formula  space group  method  cell volume per atom [Å³/atom]
SnNiCuAg  Pmm2  DFT-PBE  15.9